crystal; space group; case; theory; remark; substitutional energy [eV]
Ru2CoCu4Al; R3m, No. 160; Pd replacing Ru (Pd(Ru)) (next to 3 Al, 1 Co, 7 Cu and 3 Ru), on 1 of 8 sublattice sites; GGA-PBEsol; -; -1.10
In5GaPSb5; Cm, No. 8; Ge replacing In (Ge(In)) (site 1 of 5), on 1 of 15 sublattice sites; r2SCAN+rVV10+SOC; doubtful: it includes the strain energy of another functional's geometry; 1.07
MgHgZn2S4; I-42m, No. 121; Cu replacing Hg (Cu(Hg)), on 1 of 4 sublattice sites; r²SCAN; -; 0.56
CrHfCN; Cm, No. 8; Mn replacing Cr (Mn(Cr)), on 1 of 8 sublattice sites; MACE-MPA-0 (machine-learned potential); -; 0.30
SrAg6Sn2; P4/mmm, No. 123; Pd replacing Ag (Pd(Ag)) (14-fold site), on 1 of 24 sublattice sites; HSE; doubtful: it includes the strain energy of another functional's geometry; -0.58
Cr5Pt3; Cmmm, No. 65; Fe replacing Pt (Fe(Pt)) (next to 8 Cr and 4 Pt), on 1 of 12 sublattice sites; r²SCAN; doubtful: it includes the strain energy of another functional's geometry; 2.17
face-centered cubic silver; -; substitutional W (W(Ag)), on 1 of 27 sublattice sites; HSE; doubtful; 4.48
gahnite (zinc aluminate); -; Br replacing O (Br(O)), on 1 of 16 sublattice sites; mBEEF; doubtful: it includes the strain energy of another functional's geometry; 8.19
Sr3Fe3Si2SbO14; P321, No. 150; Ni replacing Fe (Ni(Fe)), on 1 of 6 sublattice sites; BEEF-vdW; "not the ground state; doubtful: it includes the strain energy of another functional's geometry"; 2.00
ZrNi4Ag; F-43m, No. 216; Au replacing Ag (Au(Ag)), on 1 of 4 sublattice sites; HSE; -; -0.70
Nb2Pd; Fmmm, No. 69; W replacing Nb (W(Nb)), on 1 of 18 sublattice sites; GGA-PBEsol; -; 0.33
Al2PSb; I-42d; S substituting for Sb, 1 in 10; PET-OMat-S (machine-learned potential); -; -0.91
Sr2ZrAlO6; Fm-3m, No. 225; Hf replacing Zr (Hf(Zr)), on 1 of 4 sublattice sites; HSE; -; -0.20
Ba2SrIn; P1, No. 1; La replacing Ba (La(Ba)) (11-fold site), on 1 of 16 sublattice sites; GGA-PBEsol; -; 0.34
Ca2IrCuN; P4/mmm, No. 123; Sn replacing Ir (Sn(Ir)), on 1 of 6 sublattice sites; HSE; -; 2.09
CrPd9Ag2; P4/mmm; Mo substituting for Cr, 1 in 4; BEEF-vdW; "not the ground state; doubtful: it includes the strain energy of another functional's geometry"; -0.36